DFT results

With r2SCAN, we obtain for the recoil ejection of O from the surface of bare Cu2O(111) (kick along the outward normal to the O atom, which has 3 O-Cu bonds to the surface and lies 0.01 Å below the highest atom, 1.24 nm² cell at 0 K) a mean length of its O-Cu bonds to the surface (before the kick) of 1.81 Å, a Bader charge of the kicked O (before the kick) of -1.03 e and a mean Bader charge of the Cu bonded to it (before the kick) of 0.60 e.